Computed values

Crystal  Space group  System  Theory  Average volume per atom [Å3/atom]
Rh3AgCu2Al2  Pmmm  +0.8% uniaxial strain along [010]  hybrid DFT (HSE06)  13